Simulation summary

We ran Boltzmann transport with scattering in proportion to the density of states (r²SCAN's bands fitted to HSE06's, with spin-orbit coupling) on CoGeTe (P2_1/c, #14) and found that its thermopower of the undoped material at 600 K with DOS-proportional scattering is 180 μV K⁻¹, its Seebeck coefficient at 600 K and an electron concentration of 10²¹ cm⁻³ with a scattering rate proportional to the density of states is -45 μV K⁻¹ and its Seebeck coefficient at 600 K and a hole concentration of 10²¹ cm⁻³ with a scattering rate proportional to the density of states is 13 μV K⁻¹.

We ran hybrid DFT (HSE06) on KDyF4 (P4/mmm, #123) (remark: 4f levels left out) and found that its calculated bandgap energy is 8.65 eV.